DFT results

Crystal & Case & Theory & Remark & Result \\
\hline
gas-phase dissociative electron attachment e⁻ + GeMeI → GeMe⁻ + I & - & PBE0-D3(BJ)//ωB97X-D3(BJ) & not checked against measurements & minimum energy thermochemically required for the reaction at 0 K 2.10 eV \\
monoclinic Ga$_2$O$_3$ & gallium self-interstitial adjacent to substitutional nitrogen on the oxygen site, charge 0, on the O site with 3 Ga at 1.84 to 1.94 Å, atom: Ga with 3 O at 1.88 to 2.15 Å, 1 N at 1.93 Å and 1 Ga at 2.23 Å, part of the defect & HSE06 ΔSCF on r2SCAN geometries & such values missed their lab check, which had only other elements & Ga 2p XPS chemical shift vs. the mean of all gallium sites in the defect-free crystal -1.00 eV \\